Within PBEsol (partly with r2SCAN force constants) + T-matrix and Boltzmann transport, interstitial Al in 4H-SiC (P63mc) (4H polytype, charge +3, no free-carrier scattering, 1e20 defects/cm³, averaged over directions) (remark: the same calculation in r2SCAN missed its lab check on dopants that give free carriers; the defect's scattering is probably a little low) is found to have a 300 K lattice thermal conductivity with phonon MFPs boundary-limited to 20 nm of 22.4 W/m-K, a 300 K lattice thermal conductivity with phonon MFPs boundary-limited to 100 nm of 49.6 W/m-K and a 300 K lattice thermal conductivity with phonon MFPs boundary-limited to 1000 nm of 116 W/m-K.

Within r2SCAN + T-matrix and Boltzmann transport, a boron interstitial defect (B_i) in germanium-I (+1 charge state, excluding phonon scattering by free carriers) (remark: this method missed its lab check on dopants that give free carriers) is found to have a κ_lat(300 K) at a defect concentration of 1×10¹⁷ cm⁻³ of 60.3 W/m-K, a phononic thermal conductivity at 300 K with 1 × 10¹⁸ defects per cubic centimeter of 59.9 W/m-K, a 300 K lattice thermal conductivity at a defect density of 1E19 cm-3 of 56.0 W/m-K, a lattice thermal conductivity at 300 K for a defect concentration of 1 × 10²⁰ cm⁻³ of 41.4 W/m-K and a phonon thermal conductivity at 300 K and a defect density of 1 × 10²¹ cm⁻³ of 25.1 W/m-K.